HSE06 hybrid DFT run on RuMo₂V₃(010) (No. 65), film thickness 6.4 Å (remark: doubtful: it includes the strain energy of another functional's geometry) finished: surface energy σ = 3.18 J/m^2
r2SCAN+D3(BJ)-ATM run on Sc₅S₂(001) (No. 15), film thickness 15.5 Å (remark: doubtful: it includes the strain energy of another functional's geometry) finished: surface energy σ = 1.49 J/m^2
DFT (PBEsol) run on CoSc₂As (No. 38) finished: lowest zone-center optical phonon frequency (negative if imaginary) = 111.7 cm⁻¹
DFT (PBEsol) run on ZrHfCTe (No. 164), neutral carbon-site vacancy (next to 6 Zr), 32 atoms per supercell, pure elements as reference finished: ΔE_f = 2.97 eV
DFT (PBEsol) run on Cu₂NiMn (No. 119) finished: electronic DOS in a window of about ±0.2 eV centered on the Fermi energy = 0.431 states/eV per atom, average v_F = 5.055 10⁵ m/s, spin polarization near the Fermi level = -3.40 %, isotropic shear modulus μ (Hill approximation) = 77.01 GPa, VRH Young's modulus = 201.0 GPa, stiffness matrix element C11 = 226.5 GPa
DFT (PBEsol) run on delafossite CuYO₂ (No. 166), rhodium substituting for copper, 1/7 substitution finished: calculated energy gap between occupied and unoccupied states = 0.198 eV
PBE0 run on FrIBrCl (No. 160) finished: calculated width of the largest electronic gap close to E_F = 3.854 eV, calculated energy gap between occupied and unoccupied states = 3.854 eV
DFT-LDA run on orthorhombic SnCd₂O₄, iridium substituting for cadmium, 1/8 substitution (remark: doubtful: it includes the strain energy of another functional's geometry) finished: substitution energy = 3.69 eV
SevenNet-l3i5 (machine-learned potential) run on Ag₅HfMg₄ (No. 123) finished: stiffness matrix element C44 = 30.29 GPa, Hill-averaged Poisson ratio = 0.387, speed of sound (longitudinal, polycrystalline) = 3.676 km s⁻¹, S-wave velocity of the polycrystalline material = 1.580 km s⁻¹, Θ_D (elastic) = 200.2 K
HSE06 hybrid DFT run on Ru₂Ba₆N₆O (No. 148) (remark: doubtful: the cells may be in different spin or electronic states, so their differences needn't come from the stated change) finished: net spin moment = 0.27 μB/atom
DFT (PBEsol) run on ZnAg₂SiTe₄ (No. 82), iodine substituting for tellurium, 1/20 substitution (remark: doubtful) finished: M_tot per cell = 0.248 μ_B, largest atomic spin magnetic moment = 0.069 μ_B
MS0 run on 2H-Ag, substitutional zirconium dopant, 1/36 substitution (remark: doubtful: it includes the strain energy of another functional's geometry) finished: substitution energy = -0.05 eV
DFT (PBEsol) run on L12 Rh₃Ta (No. 221) finished: electronic DOS in a window of about ±0.4 eV centered on the Fermi energy = 0.584 states/eV per atom
PET-OMAD-S+D3(BJ) (machine-learned potential) run on ScKS₂(11-20) (No. 166), film thickness 5.7 Å finished: surface energy σ = 1.02 J/m^2
r2SCAN meta-GGA run on Ga₂CuSc (No. 123) finished: a-axis lattice constant = 3.994 Å, c-axis length = 3.982 Å
HSE06 hybrid DFT run on La₃Sb(311) (No. 221), film thickness 8.9 Å finished: work function Φ = 2.77 eV